First-principles data

According to HSE12, a neutral Al vacancy defect (Vac_Al) (next to 4 Pt) in Pt₂CuAl₃ [#115] (24-atom supercell) has an electronic density of states near the Fermi level (within about 0.4 eV) of 0.309 states/eV per atom.